First-principles data

According to r2SCAN, vacancy-mediated migration of Mo in Al3Ru2 (I4/mmm, No. 139) (replacing aluminum, with an aluminum-site vacancy as its partner) (remark: this method missed its lab check) has an activation energy for diffusion with a frozen-in vacancy concentration of 0.95 eV. According to optB86b-vdW on r²SCAN geometries, Ta migration by the vacancy mechanism in Ni2Si (Pnma) (on Ni's site, paired with a vacancy of Ni, axes b < a < c) (remark: the same calculation in r2SCAN missed its lab check) has an activation energy for diffusion with a frozen-in vacancy concentration of 1.44 eV. At the PBEsol on r²SCAN geometries level, vacancy-mediated migration of Sc in niobium diboride (NbB2) (P6/mmm, No. 191) (replacing niobium, with a niobium-site vacancy as its partner) (remark: the same calculation in r2SCAN missed its lab check) shows an activation energy for diffusion with a frozen-in vacancy concentration of 6.45 eV. At the RPBE on r²SCAN geometries level, vacancy-mediated migration of Cr in rhodium aluminide (RhAl) (Pm-3m, No. 221) (replacing rhodium, with a rhodium-site vacancy as its partner) (remark: the same calculation in r2SCAN missed its lab check; an upper bound) shows an activation energy for diffusion with a frozen-in vacancy concentration of 3.15 eV. At the r2SCAN level, vacancy-mediated migration of Cd in tantalum(III) nitride (TaN) (P-62m, No. 189) (replacing tantalum, with a tantalum-site vacancy as its partner) (remark: this method missed its lab check; may not be converged with the cell's size) shows an activation energy for diffusion with a frozen-in vacancy concentration of 4.41 eV. According to optB86b-vdW on r²SCAN geometries, Re migration by the vacancy mechanism in TiB2 (P6/mmm) (on Ti's site, paired with a vacancy of Ti) (remark: the same calculation in r2SCAN missed its lab check; may not be converged with the cell's size) has an activation energy for diffusion with a frozen-in vacancy concentration of 6.14 eV. At the PBEsol on r²SCAN geometries level, vacancy-mediated migration of Li in TiRu (Pm-3m, No. 221) (replacing ruthenium, with a ruthenium-site vacancy as its partner) (remark: the same calculation in r2SCAN missed its lab check; an upper bound) shows an activation energy for diffusion with a frozen-in vacancy concentration of 4.08 eV. According to r2SCAN, vacancy-mediated migration of Sb in rhodium monosilicide (RhSi) (Pnma, No. 62) (Si-substitutional, in a pair with V_Si, axes chosen so that c > a > b) (remark: this method missed its lab check) has an activation energy for diffusion with a frozen-in vacancy concentration of 1.13 eV. At the r2SCAN level, vacancy-mediated migration of Rh in nickel disilicide (NiSi2) (Fm-3m, No. 225) (replacing silicon, with a silicon-site vacancy as its partner) (remark: this method missed its lab check; a lower, disordered structure isn't counted; may not be converged with the cell's size; an upper bound) shows an activation energy for diffusion with a frozen-in vacancy concentration of 1.95 eV. According to PBEsol on r²SCAN geometries, vacancy-mediated migration of Cr in trimolybdenum silicide (Mo3Si) (Pm-3n, No. 223) (replacing molybdenum, with a molybdenum-site vacancy as its partner) (remark: the same calculation in r2SCAN missed its lab check) has an activation energy for diffusion with a frozen-in vacancy concentration of 2.69 eV. According to r2SCAN, vacancy-mediated migration of Sn in AlSc (Pm-3m, No. 221) (replacing aluminum, with an aluminum-site vacancy as its partner) (remark: this method missed its lab check; the whole cell distorts, so it may depend on the cell's size; an upper bound) has an activation energy for diffusion with a frozen-in vacancy concentration of 2.50 eV. At the PBEsol on r²SCAN geometries level, vacancy-mediated migration of Al in ruthenium monosilicide (RuSi) (Pm-3m, No. 221) (replacing ruthenium, with a ruthenium-site vacancy as its partner) (remark: the same calculation in r2SCAN missed its lab check; may not be converged with the cell's size; an upper bound) shows an activation energy for diffusion with a frozen-in vacancy concentration of 3.63 eV. At the RPBE on r²SCAN geometries level, vacancy-mediated migration of Cd in Al3Ni2 (P-3m1, No. 164) (replacing aluminum, with an aluminum-site vacancy as its partner) (remark: the same calculation in r2SCAN missed its lab check; an upper bound) shows an activation energy for diffusion with a frozen-in vacancy concentration of 0.65 eV. At the RPBE on r²SCAN geometries level, vacancy-mediated migration of Hf in AlIr (Pm-3m, No. 221) (starting from Hf_Ir + V_Ir, lowest-energy pair with Hf moved to the Al site) (remark: the same calculation in r2SCAN missed its lab check; may not be converged with the cell's size; an upper bound) shows an activation energy for diffusion with a frozen-in vacancy concentration of 3.44 eV. According to PBEsol on r²SCAN geometries, vacancy-mediated migration of Ir in AlTi2C (P63/mmc, No. 194) (replacing aluminum, with an aluminum-site vacancy as its partner) (remark: the same calculation in r2SCAN missed its lab check) has an activation energy for diffusion with a frozen-in vacancy concentration of 0.61 eV. According to PBEsol on r²SCAN geometries, vacancy-mediated migration of Pt in zirconium disilicide (ZrSi2) (Cmcm, No. 63) (substitutional on the Si site, bound to V_Si, lattice parameters c < a < b) (remark: the same calculation in r2SCAN missed its lab check) has an activation energy for diffusion with a frozen-in vacancy concentration of 2.07 eV. At the optB86b-vdW on r²SCAN geometries level, vacancy-mediated migration of Cu in AlOs (Pm-3m, No. 221) (replacing aluminum, with an aluminum-site vacancy as its partner) (remark: the same calculation in r2SCAN missed its lab check; an upper bound; a lower path may be missing) shows an activation energy for diffusion with a frozen-in vacancy concentration of 2.90 eV. According to r2SCAN, vacancy-mediated migration of Mn in zirconium boride (ZrB2) (P6/mmm, No. 191) (replacing zirconium, with a zirconium-site vacancy as its partner) (remark: this method missed its lab check; may not be converged with the cell's size) has an activation energy for diffusion with a frozen-in vacancy concentration of 5.08 eV. At the r2SCAN level, vacancy-mediated migration of vanadium in AlTi2N (P63/mmc, No. 194) (replacing aluminum, with an aluminum-site vacancy as its partner) (remark: this method missed its lab check; an upper bound) shows an activation energy for diffusion with a frozen-in vacancy concentration of 0.91 eV. According to PBEsol on r²SCAN geometries, Ti migration by the vacancy mechanism in Pd2Si (P-62m) (on Pd's site, paired with a vacancy of Pd) (remark: the same calculation in r2SCAN missed its lab check) has an activation energy for diffusion with a frozen-in vacancy concentration of 1.42 eV. At the optB86b-vdW on r²SCAN geometries level, vacancy-mediated migration of Y in divanadium nitride (V2N) (P-31m, No. 162) (replacing vanadium, with a vanadium-site vacancy as its partner) (remark: the same calculation in r2SCAN missed its lab check) shows an activation energy for diffusion with a frozen-in vacancy concentration of 2.10 eV. According to optB86b-vdW on r²SCAN geometries, vacancy-mediated migration of Zn in vanadium aluminium carbide (V2AlC) (P63/mmc, No. 194) (replacing aluminum, with an aluminum-site vacancy as its partner) (remark: the same calculation in r2SCAN missed its lab check) has an activation energy for diffusion with a frozen-in vacancy concentration of 0.80 eV. According to PBEsol on r²SCAN geometries, vacancy-mediated migration of Ca in nickel monoaluminide (NiAl) (Pm-3m, No. 221) (replacing aluminum, with an aluminum-site vacancy as its partner) (remark: the same calculation in r2SCAN missed its lab check) has an activation energy for diffusion with a frozen-in vacancy concentration of 1.69 eV. At the optB86b-vdW on r²SCAN geometries level, vacancy-mediated migration of Ir in tantalum(IV) carbide (TaC) (Fm-3m, No. 225) (replacing carbon, with a carbon-site vacancy as its partner) (remark: the same calculation in r2SCAN missed its lab check) shows an activation energy for diffusion with a frozen-in vacancy concentration of 2.90 eV.